Simulation summary

When SrPb2Al3Ge3H3 (space group #146) is calculated with DFT-r2SCAN (remark: doubtful: the cell and its end members may not have kept one structure), the enthalpy of mixing ΔH_mix from the P3m1 end members SrAlGeH and PbAlGeH is -0.708 meV/atom.